First-principles data

With PBEsol ΔSCF on r2SCAN+rVV10 geometries, we obtain for a Cl atom (in Cl2HSi; bonded to Si) of reacted SiHCl3 (split into Cl2HSi (on Ga and O) and Cl (on Ga)) on bare β-Ga2O3(010) (coverage 0.73 per nm²) (remark: not checked against measurements; the surface is metastable, as it has a lower form; other products may be lower) a ΔBE(Cl 2p3/2) vs. Cl bonded to Si in SiHCl3(g) of -0.26 eV.
With rev-vdW-DF2, we obtain for the band of the Si-H stretch of SiH bonded to three Si (2 modes per cell) at the reacting site after the step SiH2Cl2(g) → SiH2Cl* + Cl* (at two bonded surface atoms (bare Si and bare Ge)) on otherwise hydrogen-covered silicon (110) face (1.3 nm² per periodic cell) (remark: the product may have lower forms) an avg. bond length (stretching bonds) of 1.502 Å.
Calculations on the removal of one surface atom as CoCl2(g) on initially clean Co(0001) after adsorption of 6.3 Cl atoms per nm² (0.63 nm² slab cell) with r2SCAN+rVV10 (remark: not checked against measurements; an upper bound) yield a ΔE_rem (minimum over sites found, any ligands supplied by the surface) of 5.63 eV.
Calculations on an O atom (bonded to 3 In; 3.10 Å from the defect) at an O vacancy holding one H (charge +1; as H on metal; the missing O was bonded to 1 In and 2 Ga; nearest metals Ga at 1.9 Å, Ga at 2.5 Å, In at 2.6 Å, In at 2.9 Å and Ga at 3.6 Å) in amorphous In-Ga oxide (In:Ga = 2:1) with HSE06 on r2SCAN geometries (remark: such values missed their lab check; a learned potential made the glass) yield a ¹⁷O quadrupolar coupling constant C_Q of 5.87 MHz.
Calculations on MgZnO2 (Pmc21) with W on 12.5% of the Zn sites (2.6×10²¹ cm⁻³) (ordered alloy, periodic array of neutral dopants, at the undoped r2SCAN lattice, site symmetry m, no spin-orbit coupling) with TASK on r2SCAN geometries (remark: not checked against measurements; the host is distorted throughout the cell; another form is close in energy, and other methods may prefer it; one dopant per cell can't show mixed charge states) yield a number of free carriers per dopant atom in the host bands of 0.00.
With DFT-r2SCAN, we obtain for an O atom (bonded to 2 In and 1 Ga; 3.78 Å from the defect) at interstitial H (charge -1; as a hydroxyl; nearest metals Ga at 2.4 Å, Ga at 2.5 Å, In at 2.6 Å, Ga at 2.7 Å and In at 2.9 Å) in amorphous oxide with a metal composition of In:Ga:Zn = 2:3:1 (remark: not checked against measurements; a learned potential made the glass; it may ionize in a larger cell; metals trap two of the electrons, and in HSE06 such forms are almost never as stable as charge +1; without the cell's charged background, about 0.2 eV higher per unit of positive charge; with the core hole its sign may differ) an initial-state O 1s core-level binding energy shift relative to the O average in the defect-free film of 0.13 eV and a ΔE_B(O 1s, initial state) with respect to the same site in the defect-free cell of -0.02 eV.
Calculations on Ti on Zr's site next to interstitial O in monoclinic ZrO2 in P21/c (charge -1, spin 1/2, about C1 symmetry, nucleus: Zr with 8 O at 2.07 to 2.36 Å, 2.2 Å from the atom with the most spin) with DFT-HSE06 (remark: this charge is never the stable one; the isotropic part is numerically unsure by about 3 MHz; the isotropic part lacks core polarization) yield a ⁹¹Zr Fermi contact term A_iso of 12.1 MHz.
Calculations on the surface reaction Si3H8_ad → SiH3SiHSiH3_ad + H_ad on Si-terminated WSi2(112) (tetragonal phase) in the presence of 12.9 coadsorbed O per nm² (slab cell with a surface area of 1.24 nm²) with rev-vdW-DF2 (remark: not checked against measurements; the surface itself rearranges; it may split as it lands; may include a further rebuilding of the surface) yield a Δ_rE for separately adsorbed species of -0.25 eV.
With r2SCAN + T-matrix and Boltzmann transport, we obtain for Ta at the Ga position (Ta_{Ga}) in zinc blende AsGa (q = +1, 1 unpaired spin, defect density 1e20 cm⁻³, without phonon-carrier scattering) (remark: this method missed its lab check on dopants that give free carriers; the defect's scattering is probably a little low; leaves out scattering by the defect's spin or reorientation; the force constants are rough; sensitive to a small gap between the defect's levels) a phonon heat conductivity at a temperature of 200 K of 26.1 W/m-K, a phonon heat conductivity at a temperature of 400 K of 15.8 W/m-K and a phonon heat conductivity at a temperature of 600 K of 11.5 W/m-K.
Calculations on 3C-SiC (F-43m) with O on 3.12% of the Si sites (1.5×10²¹ cm⁻³) (periodic array of neutral dopants, at the undoped r2SCAN lattice, site symmetry mm2, no spin-orbit coupling) with DFT-r2SCAN (remark: not checked against measurements) yield an impurity potential seen by electrons 0.00 eV from E_C at a crystal momentum transfer of 1.44 Å⁻¹ (rms matrix element × V_cell) of 29 eV Å³.
Calculations on a vacancy–N defect pair (v_{Ti}–N_{i}) in Si3Ti5 in P63/mcm, No. 193 (vacancy on the 6g Ti site, in a hole beside the vacant site) with DFT-r2SCAN (remark: not checked against measurements; a lower pair with a displaced host atom isn't counted; probably only metastable against splitting into two defects) yield a formation energy relative to the most stable N site in the extreme Ti-rich limit, where a native defect has zero formation energy of 4.41 eV, a formation energy relative to the most stable N site in the extreme Si-rich limit, where a native defect has zero formation energy of 2.84 eV and a ΔE_f relative to the most stable N site (midpoint chemical potentials) of 3.63 eV.
With r2SCAN+rVV10, we obtain for a surface O atom (bonded to H and Ti, and to Ti of the adsorbate; 0.3 Å above the adsorbate-free surface's top heavy atom) beside the adsorbed product of the step O-H* + TiI4 → O-TiI3* + HI on hydroxylated anatase TiO2(001), with 4.7 terminal OH per nm² (coverage 0.78 per nm²) (remark: the real surface's full reconstruction is left out; the product may have lower forms) an interatomic distance between bonded O and H atoms of 0.97 Å, an interatomic distance between bonded O and Ti atoms of 1.93 Å and a length of the O-Ti bond to the adsorbed species of 2.08 Å.